Simulation summary

* Be2CuScTe4 (I-42m): hybrid DFT (HSE06) conduction-band effective mass 0.70 m_0
* ZrSn2O6 (P-31m): DFT (r2SCAN) static k value 18
* Al2NP (R3m), at 10 GPa: r2SCAN0 atomic volume 14 Å³/atom
* NbMo2Pt (P42/mmc): MACE-MPA-0 (machine-learned potential) wavenumber of the lowest-lying optical phonon at the Brillouin zone centre (negative if imaginary) -35.74 cm-1